Computed values

L12 Pt3Al was studied in r2SCAN, where its incompressibility equals 248 GPa.
MgAlPSe (Pmn21) was studied in r2SCAN+rVV10, where its mass per unit volume equals 2.91 g/cm3, its formation energy ΔE_cp relative to the most competing phases equals 84 meV per atom and its crystal binding energy relative to isolated atoms equals 3.97 eV/atom.